First-principles data

* H/Si(100)-(2×1) (1 ML, one H per dimer atom), surface Si atom (bonded to 3 Si, and to O and Ru of the adsorbate; 1.2 Å below the adsorbate-free surface's top heavy atom) beside reacted RuO4 (split into O2Ru (on Si) and 2 × O (on Si)), coverage 0.85 per nm²: r2SCAN on r2SCAN+rVV10 geometries (remark: other products may be lower) Bader charge of Si (ground state) 0.84 e, Bader charge of Si (with the core hole, counting its charge) -0.34 e
* dehydrated amorphous SiO2 surface exposing strained silicon atoms and bearing 1.4 free OH groups per square nanometer, surface Si atom (bonded to 4 O, and to O of the adsorbate; 1.5 Å below the adsorbate-free surface's top heavy atom) beside intact adsorbed EtCOOH, coverage 0.69 per nm²: r2SCAN on r2SCAN+rVV10 geometries (remark: one small patch, and a learned potential made the glass; the surface is metastable, as it has a lower form; at best metastable, as a reacted form is lower) Bader charge of Si (ground state) 3.23 e, Bader charge of Si (with the core hole, counting its charge) 3.37 e